Calculated properties

VCrB2 in C2/m (4 + 4 superlattice) was studied in r2SCAN, where its mean interatomic distance between chromium and its 7 nearest neighbouring atoms equals 2.205 angstrom and its mean interatomic distance between vanadium and its 7 nearest neighbouring atoms equals 2.224 angstrom.